Calculated properties

Task: estimate the HSE06 hybrid DFT result for the (110) ScHfRhCo surface in #216 (8.9-Å-thick slab).
Answer: calculated band gap 0.00 eV

Q: What does PBEsol+D3(BJ) give for Ca₂SiTeSe₃ in #38?
A: The calculated band gap is 0.00 eV.